Computed values

* Y2MnGa3 [P63/mmc]: HSEsol theoretical energy band gap 0.0 eV
* BeGeN2, slab model of the (110) surface, about 7 Å thick (on the ordered crystal's own axes), with Mg for the outermost Be: HISS+SOC theoretical energy band gap 3.2 eV
* Cu3Al4(11-20) surface [R3m, no. 160], 4.1 Å film: HSE06 hybrid DFT theoretical energy band gap 0.0 eV
* Mg2Cd3SeTe4 [R3m], (11-20) surface, 9.0 Å film: HSE12 theoretical energy band gap 2.7 eV
* Hg5SeTe4(100) surface [I-4, no. 82], 10.2 Å film: HSE06 hybrid DFT theoretical energy band gap 1.9 eV
* CdSiPAs [Cc], (010) surface, 4.1 Å film: HISS theoretical energy band gap 2.0 eV
* Hf2MoPd [Fm-3m]: HSE06 hybrid DFT theoretical energy band gap 0.0 eV
* TaMo(110) surface [I4/mmm, no. 139], 8.0 Å film: HSE06 hybrid DFT theoretical energy band gap 0.0 eV
* Ti2TaNi2Al5 [P4/mbm], (101) surface, 7.1 Å film: HSE06 hybrid DFT theoretical energy band gap 0.0 eV
* Na2MgSnSe4(100) surface [I-4, no. 82], 10.3 Å film: DFT-LDA theoretical energy band gap 1.6 eV
* IrPt2B2(100) surface [C2/m, no. 12], 12.1 Å film: DFT (PBEsol) theoretical energy band gap 0.0 eV
* Ta2W2O11 [R-3m, no. 166]: r2SCAN+D3(BJ) theoretical energy band gap 3.4 eV